Simulation summary

compound; system; method; remark; base-10 logarithm of the reaction probability per incident gas molecule at 300 °C, if not blocked by the layer
the reaction HCOOH* → HCO* + OH* on Rh(111) precovered with 1.9 (MeCp) per nm²; 1.57 nm² cell; harmonic transition-state theory on optB88-vdW//rev-vdW-DF2; "the same calculation in rev-vdW-DF2 missed its lab check on clean surfaces' barriers; any barrier to entering the layer is left out"; -1.2